DFT results

- V_O defect in amorphous In-Ga-Zn oxide, In/Ga/Zn = 2/1/1: r²SCAN (remark: a learned potential made the glass; not checked against measurements; the RPA puts such levels lower in energy) standard deviation over samples of the transition level (+2/0, between each charge's most stable site) 0.15 eV
- missing oxygen atom in amorphous In-Zn oxide with an In-to-Zn atomic ratio of 5:1: HSE06 (relaxed in HSE06) (remark: a learned potential made the glass; not checked against measurements; the RPA puts such levels lower in energy; some of its traps are shallow in r2SCAN, and may ionise in a larger cell) standard deviation over samples of the transition level (+2/0, between each charge's most stable site) 0.15 eV